Calculated properties

An O vacancy (charge +1; the missing O was bonded to 2 In, 1 Ga and 1 Zn; nearest metals In at 2.1 Å, In at 2.2 Å, Ga at 2.4 Å, Zn at 2.5 Å and In at 3.2 Å) in amorphous form of InGaZnO4 was studied in r²SCAN (remark: not checked against measurements; a learned potential made the glass; this form is never the stable one in HSE06), where its standard deviation of the whole ESR pattern from In, Ga and H hyperfine splittings equals 290.3 mT, its standard deviation of the whole ESR pattern from In, Ga and H hyperfine splittings (without the nucleus that adds most) equals 136.5 mT and its participation ratio of the spin (as a share of a cell of about 170 atoms) equals 0.061.